With DFT-PBEsol, we obtain for orthorhombic Co1 Ni2 Si4 Zr1 (Pmm2) a mean density of states in a window of roughly ±0.2 eV centred on EF of 0.508 states/eV per atom.